Computed values

At the PBE level, the trigonal Re4ZrCe(10-10) surface (P-3m1) shows a surface energy of 2.2 J/m2. According to PBE, the hexagonal AuBaSi(10-12) surface (P6_3/mmc) has a surface energy of 0.6 J/m2. According to r2SCAN+rVV10, the trigonal AlCaGeH(01-12) surface (P3m1) (remark: may be polar) has a surface energy of 1.1 J/m2. At the r2SCAN level, the (100) surface of PtGe2 (Pnnm) shows a surface energy of 1.2 J/m2. At the r2SCAN+rVV10 level, the (131) surface of TlCl3 (Cmcm) (remark: perhaps lowered by a distortion) shows a surface energy of 0.2 J/m2. According to r2SCAN, the (0001) surface of Hf4CP (R3m) has a surface energy of 1.9 J/m2. According to r2SCAN, the orthorhombic Ti2LuGe(0 1 0) surface (Cmcm) has a surface energy of 1.0 J/m2. At the r2SCAN level, the (331) surface of Au2ZrSn (Fm-3m) shows a surface energy of 0.7 J/m2. According to r2SCAN+rVV10, the tetragonal Al4Ba(1 0 1) surface (I4/mmm) has a surface energy of 1.0 J/m2. At the r2SCAN+rVV10 level, the (110) surface of SrRhGa (P213) (remark: perhaps lowered by a distortion) shows a surface energy of 1.0 J/m2. According to r2SCAN, the tetragonal Pt2IrTi(0 0 1) surface (P4/nmm) has a surface energy of 2.1 J/m2. According to r2SCAN, the triclinic PtSi51(1 0 1) surface (P1) has a surface energy of 1.6 J/m2. At the r2SCAN level, the (001) surface of BaPt2Al2 (I4/mmm) shows a surface energy of 0.8 J/m2. According to r2SCAN+rVV10, the tetragonal Hg3Rh4Hf4(0 0 1) surface (I4mm) has a surface energy of 0.8 J/m2. At the r2SCAN+rVV10 level, the cubic ThPd3Te4(2 1 1) surface (Pm-3n) (remark: perhaps lowered by a distortion) shows a surface energy of 0.6 J/m2. According to r2SCAN, the tetragonal Th2Ge(2 1 1) surface (I4/mcm) has a surface energy of 1.3 J/m2.